DFT results

Formula, Space group, Theory, Result
Ca2PtSi2, C2/m, r2SCAN meta-GGA, position of the reflectivity dip 530 nm; R at the reflectance dip 39 %
Sc3MgGa, Cmcm, r2SCAN meta-GGA, elastic modulus c11 127 GPa; elastic modulus c12 56.1 GPa; elastic modulus c13 12.9 GPa; elastic modulus c22 75.1 GPa; elastic modulus c23 57.4 GPa; elastic modulus c33 128 GPa
Ag2BeSnTe4, I-42m, r2SCAN+rVV10, total solar absorptance of an opaque surface 71 %; T_lum (film thickness 10 nm) 58 %; spectral width of the indefinite-permittivity range 0.00 eV; average interband dielectric loss factor ε″ over the 800–2500 nm band 3.9
Ni2Cu6Au, R-3m, r2SCAN meta-GGA, per-atom electron population of the occupied Ni(3d) states 9.0; mean energy of the filled nickel 3d states measured from the Fermi level -1.24 eV; per-atom electron population of the occupied Cu(3d) states 9.8; mean energy of the filled copper 3d states measured from the Fermi level -2.87 eV; per-atom electron population of the occupied Au(5d) states 9.7; mean energy of the filled gold 5d states measured from the Fermi level -5.26 eV